Calculated properties

With rev-vdW-DF2, we obtain for subsurface interstitial F under the Si-terminated PtSi(011) surface (axes b < a < c, the most weakly bound atom of an adsorbed layer of 10.1 F atoms/nm² (8 per cell), with the others left on the surface, most stable site up to 2.37 Å deep) (remark: this method missed its lab check on pure metals; the layer reconstructs the surface, and other reconstructions may be lower; metastable, as a structure with a displaced host atom lies lower; reference state: metastable, as a structure with a displaced host atom lies lower) a ΔE relative to on-surface F of 2.92 eV.